Formula  Case  Functional  Remark  Al 2p3/2 XPS binding energy referred to the vacuum level of the surface before adsorption and calibrated to a single measured peak [eV]
a-Al₂O₃ (7.2 OH/nm²)  surface Al atom (bonded to 5 O, and to N of the adsorbate; 1.9 Å below the adsorbate-free surface's top heavy atom) beside intact adsorbed 1,2,4-triazole, surface coverage 0.90 nm⁻²  r2SCAN ΔSCF on r2SCAN+rVV10 geometries  one small patch, and a learned potential made the glass; the surface is metastable, as it has a lower form; its calibration, in a metal, may not carry over  79.70